Compound, Symmetry, System, Theory, Remark, E_surf [J m-2]
CsAlSe2, "C2/c, monoclinic", "(001)-oriented surface, 22.2 Å thick film", LDA, doubtful: it includes the strain energy of another functional's geometry, 0.49
RhCo2Ni, "P3m1, trigonal", "(11-20)-oriented surface, 7.7 Å thick film", HSE, doubtful: it includes the strain energy of another functional's geometry, 1.87
ZrPtSi, "P-62m, hexagonal", "(10-10)-oriented surface, 3.8 Å thick film", r²SCAN+D3(BJ), doubtful: it includes the strain energy of another functional's geometry, 2.49
SrMgZn, "P-6m2, hexagonal", "(11-20)-oriented surface, 12.0 Å thick film", GGA-PBEsol, -, 0.68
Hf2CuGe, "P21/m, monoclinic", "(110)-oriented surface, 9.0 Å thick film", HSEsol, doubtful: it includes the strain energy of another functional's geometry, 2.39
Rh5NiIn6, "P2/m, monoclinic", "(001)-oriented surface, 20.5 Å thick film", r²SCAN+rVV10, -, 1.44
WTi2VC4, "R3m, rhombohedral", "(11-20)-oriented surface, 6.0 Å thick film", PET-OMAD-S (machine-learned potential), -, 3.37
Ti3Sb, "I4/mcm, tetragonal", "(101)-oriented surface, 9.3 Å thick film", r²SCAN+SOC, doubtful: it includes the strain energy of another functional's geometry, 1.55
RhNi4Al5, "P4/mmm, tetragonal", "(110)-oriented surface, 6.1 Å thick film", HSE, doubtful: it includes the strain energy of another functional's geometry, 1.81
Sc2IrCo, "Fm-3m, cubic", "(110)-oriented surface, 8.9 Å thick film", r²SCAN, -, 1.96
TiAlNb2C4, "C2/m, monoclinic", "(010)-oriented surface, 6.2 Å thick film", r²SCAN, -, 3.21
HfTiSi, "Pnma, orthorhombic", "(010)-oriented surface, 3.6 Å thick film", r²SCAN+SOC, doubtful: it includes the strain energy of another functional's geometry, 2.30